Q: What does LDA give for CuGaS<sub>3</sub>Zn in Cm, monoclinic?
A: The computed band gap is 0.41 eV.

Task: estimate the PBEsol+DMFT result for BiCoCuIn in Pmn2<sub>1</sub>, orthorhombic.
Answer: computed band gap 0.00 eV

Task: estimate the HSE06 result for a (110) film of CrZn<sub>4</sub> (approximately 13 Å thick, {210} in cubic notation, with cadmium replacing the outermost zinc).
Answer: computed band gap 0.00 eV

Q: What does HSE06 give for HgS<sub>3</sub>Zn<sub>2</sub> (11-20) in R3m, rhombohedral (slab thickness = 7.8 Å)?
A: The computed band gap is 2.72 eV.